Pd₂SrSi₂ in Fddd, orthorhombic by DFT (r2SCAN) → reflectance at a wavelength of 450 nm 32 %, reflectance at a wavelength of 550 nm 51 %, reflectance at a wavelength of 633 nm 62 %, reflectance at a wavelength of 650 nm 64 %
Ir₂FeW in Pmmm, orthorhombic by DFT (r2SCAN) → reflectance at a wavelength of 450 nm 62 %, reflectance at a wavelength of 550 nm 60 %, reflectance at a wavelength of 633 nm 59 %, reflectance at a wavelength of 650 nm 58 %